With r2SCAN+rVV10//rev-vdW-DF2, we obtain for the reaction Ru(Cp)* → Ru* + (Cp)* on Ru(10-11) (remark: this method puts whole depositions too far uphill) a reaction energy (each species adsorbed separately) of -0.23 eV.
With rev-vdW-DF2//r2SCAN+rVV10, we obtain for the reaction [C4H4N]* + MoCl5 → Cl* + [C4H4N]MoCl4* at a full inhibitor layer of pyrrole (bound by pyrrole → C4H4N* + ½ H2; 4.6 per nm²) on bare Mo(110) (1.54 nm² cell) (remark: not checked against measurements) a reaction energy (from the separated reactants to the adsorbed products) of -1.32 eV.